cubic BN in F-43m, sessile Lomer edge dislocation, 1/2⟨110⟩(001) slip system, line along ⟨110⟩, most stable core structure found, dipole array with a core–core distance of 11 Å | HSE06 on r²SCAN geometries (remark: this method missed its lab check; the crystal between the cell's cores is strongly sheared) | highest filled level above the bulk valence band (over both cores, with a bulk gap of 5.79 eV): 1.74 eV | lowest empty level above the bulk valence band (over both cores, with a bulk gap of 5.79 eV): 4.77 eV
hexagonal ZnO in P6_3mc, threading edge dislocation (TED), Burgers vector 1/3⟨11-20⟩, line along [0001], glide plane (1-100), core structure: 8 ring, dipole array with cores 18 Å apart | DFT-r2SCAN (remark: the same calculation in HSE06 missed its lab check) | highest filled level above the bulk valence band (with a bulk gap of 1.26 eV): 0.18 eV | lowest empty level above the bulk valence band (with a bulk gap of 1.26 eV): 1.18 eV
cubic CdTe in F-43m, 30° Shockley partials, 1/6⟨112⟩(111) slip system, line along ⟨110⟩, most stable core structure found, dipole array with a core–core distance of 22 Å | dielectric-dependent r²SCAN hybrid on r²SCAN geometries (remark: the same calculation in HSE06 missed its lab check) | highest filled level above the bulk valence band (over both cores, with a bulk gap of 1.82 eV): 0.39 eV | lowest empty level above the bulk valence band (over both cores, with a bulk gap of 1.82 eV): 1.75 eV
cubic BAs in F-43m, Frank partial at the edge of an interstitial-type faulted loop, Burgers vector 1/3⟨111⟩, line along ⟨110⟩, fault plane (111), core structure: 5/7 ring, with every atom fourfold, dipole array with cores 17 Å apart | HSE06 on r²SCAN geometries (remark: this method missed its lab check; the cell has little or no gap, so it may not be converged; an electronic state is unsure) | highest filled level above the bulk valence band (over both cores, with a bulk gap of 1.84 eV): 0.24 eV | lowest empty level above the bulk valence band (over both cores, with a bulk gap of 1.84 eV): 0.48 eV
cubic AlAs in F-43m, 30° Shockley partials, Burgers vector 1/6⟨112⟩, line along ⟨110⟩, glide plane (111), core structure: glide set, with its core atoms paired along the line, dipole array with cores 19 Å apart | DFT-r2SCAN (remark: the same calculation in HSE06 missed its lab check) | highest filled level above the bulk valence band (over both cores, with a bulk gap of 1.81 eV): 0.68 eV | lowest empty level above the bulk valence band (over both cores, with a bulk gap of 1.81 eV): 1.40 eV
cubic BP in F-43m, undissociated screw dislocation, Burgers vector 1/2⟨110⟩, line along ⟨110⟩, core structure: shuffle set, in the middle of a six-membered ring, dipole array with cores 16 Å apart | dielectric-dependent r²SCAN hybrid on r²SCAN geometries (remark: the same calculation in HSE06 missed its lab check) | highest filled level above the bulk valence band (with a bulk gap of 2.0 eV): 0.19 eV | lowest empty level above the bulk valence band (with a bulk gap of 2.0 eV): 1.54 eV
cubic SiC in F-43m, 30° Shockley partials, Burgers vector 1/6⟨112⟩, line along ⟨110⟩, glide plane (111), core structure: shuffle set, without the glide set's core column, dipole array with cores 14 Å apart | dielectric-dependent r²SCAN hybrid on r²SCAN geometries (remark: the same calculation in HSE06 missed its lab check; the cell has little or no gap, so it may not be converged; bands overlap or are partly filled) | highest filled level above the bulk valence band (over both cores, with a bulk gap of 2.6 eV): 1.53 eV | lowest empty level above the bulk valence band (over both cores, with a bulk gap of 2.6 eV): 2.07 eV
ZnTe in F-43m, perfect screw dislocation, Burgers vector 1/2⟨110⟩, line along ⟨110⟩, core structure: shuffle set, in the middle of a six-membered ring, dipole array with cores 21 Å apart | DFT-r2SCAN (remark: the same calculation in HSE06 missed its lab check) | highest filled level above the bulk valence band (with a bulk gap of 1.8 eV): 0.14 eV | lowest empty level above the bulk valence band (with a bulk gap of 1.8 eV): 1.62 eV
cubic Ge in Fd-3m, full 60° dislocation, Burgers vector 1/2⟨110⟩, line along ⟨110⟩, glide plane (111), core structure: glide set, with a 5/7 ring and a single period, dipole array with cores 20 Å apart | DFT-r2SCAN (remark: the same calculation in HSE06 missed its lab check; the cell has little or no gap, so it may not be converged; bands overlap or are partly filled) | highest filled level above the bulk valence band (with a bulk gap of 0.34 eV): 0.04 eV | lowest empty level above the bulk valence band (with a bulk gap of 0.34 eV): 0.03 eV
cubic InP in F-43m, Frank partial bounding an intrinsic stacking fault, b = 1/3⟨111⟩, ξ = ⟨110⟩, SF plane (111), best core geometry from the search, dipole configuration under periodic boundary conditions, core spacing 18 Å | DFT-r2SCAN (remark: the same calculation in HSE06 missed its lab check) | highest filled level above the bulk valence band (over both cores, with a bulk gap of 1.03 eV): 0.10 eV | lowest empty level above the bulk valence band (over both cores, with a bulk gap of 1.03 eV): 1.04 eV
cubic AlSb in F-43m, Frank partial at the edge of an interstitial-type faulted loop, b = 1/3⟨111⟩, ξ = ⟨110⟩, SF plane (111), best core geometry from the search, dipole configuration under periodic boundary conditions, core spacing 23 Å | HSE06 on r²SCAN geometries (remark: this method missed its lab check) | highest filled level above the bulk valence band (over both cores, with a bulk gap of 1.79 eV): 0.22 eV | lowest empty level above the bulk valence band (over both cores, with a bulk gap of 1.79 eV): 0.64 eV
cubic InAs in F-43m, 90° Shockley partials, Burgers vector 1/6⟨112⟩, line along ⟨110⟩, glide plane (111), core structure: glide set, with the double-period reconstruction, dipole array with cores 21 Å apart | HSE06 on r²SCAN geometries (remark: this method missed its lab check) | highest filled level above the bulk valence band (over both cores, with a bulk gap of 0.36 eV): 0.25 eV | lowest empty level above the bulk valence band (over both cores, with a bulk gap of 0.36 eV): 0.54 eV
cubic GaAs in F-43m, Frank partial at the edge of an interstitial-type faulted loop, Burgers vector 1/3⟨111⟩, line along ⟨110⟩, fault plane (111), core structure: 5/7 ring, with every atom fourfold, dipole array with cores 20 Å apart | DFT-r2SCAN (remark: the same calculation in HSE06 missed its lab check; the cell has little or no gap, so it may not be converged; bands overlap or are partly filled) | highest filled level above the bulk valence band (over both cores, with a bulk gap of 0.96 eV): 0.54 eV | lowest empty level above the bulk valence band (over both cores, with a bulk gap of 0.96 eV): 0.58 eV
hexagonal GaN in P6_3mc, basal-plane full screw dislocation, Burgers vector 1/3⟨11-20⟩, line along ⟨11-20⟩, core structure: shuffle set, in the middle of a six-membered ring, dipole array with cores 16 Å apart | dielectric-dependent r²SCAN hybrid on r²SCAN geometries (remark: the same calculation in HSE06 missed its lab check) | highest filled level above the bulk valence band (with a bulk gap of 3.7 eV): 0.16 eV | lowest empty level above the bulk valence band (with a bulk gap of 3.7 eV): 3.46 eV
cubic GaSb in F-43m, full 60° dislocation, Burgers vector 1/2⟨110⟩, line along ⟨110⟩, glide plane (111), core structure: Ga core: glide set, with a 5/7 ring and a single period; Sb core: glide set, with a 5/7 ring and its core atoms paired along the line, dipole array with cores 21 Å apart | HSE06 on r²SCAN geometries (remark: this method missed its lab check) | highest filled level above the bulk valence band (over both cores, with a bulk gap of 0.78 eV): 0.18 eV | lowest empty level above the bulk valence band (over both cores, with a bulk gap of 0.78 eV): 0.51 eV
cubic ZnSe in F-43m, undissociated screw dislocation, slip vector 1/2⟨110⟩, dislocation line ∥ ⟨110⟩, minimum-energy core of those found, 20 Å between the two cores of the dipole | HSE06 on r²SCAN geometries (remark: this method missed its lab check) | highest filled level above the bulk valence band (with a bulk gap of 2.42 eV): 0.13 eV | lowest empty level above the bulk valence band (with a bulk gap of 2.42 eV): 2.31 eV